CuBaSb in No. 194 by r2SCAN+rVV10 => total magnetic moment per atom 0.00 μB per atom
NiCuSr₂N₂ in No. 11 by r2SCAN => total magnetic moment per atom 0.00 μB per atom
CaPd5 in Cmmm by r2SCAN => total magnetic moment per atom 0.00 μB per atom
CaNd8S9F8 in I4mm by r2SCAN (remark: 4f moments left out) => total magnetic moment per atom 0.00 μB per atom
CoNiNaO₄ in No. 10 by r2SCAN => total magnetic moment per atom 0.00 μB per atom
double perovskite TaAlCa₂O₆ by r2SCAN => total magnetic moment per atom 0.00 μB per atom
Zr₃Y₂C₄ in No. 166 by r2SCAN => total magnetic moment per atom 0.00 μB per atom
NbCoGa5 in P4/mmm by r2SCAN => total magnetic moment per atom 0.00 μB per atom
Ni₂ZrTbSb₂ in No. 115 by r2SCAN (remark: 4f moments left out) => total magnetic moment per atom 0.00 μB per atom
AlGaBeTe₄ in No. 82 by r2SCAN+rVV10 => total magnetic moment per atom 0.00 μB per atom
Al₆ThTb in No. 187 by r2SCAN (remark: 4f moments left out) => total magnetic moment per atom 0.00 μB per atom
strontium thioaluminate in No. 66 by r2SCAN+rVV10 => total magnetic moment per atom 0.00 μB per atom
WS₂Cl₂ in No. 12 by r2SCAN+rVV10 => total magnetic moment per atom 0.00 μB per atom
Ga₂In₂Ir₃ in No. 123 by r2SCAN => total magnetic moment per atom 0.00 μB per atom
Mg₄PrCa₂Ge₄ in No. 71 by r2SCAN (remark: 4f moments left out) => total magnetic moment per atom 0.00 μB per atom
PbFCl-type barium hydride chloride by r2SCAN => total magnetic moment per atom 0.00 μB per atom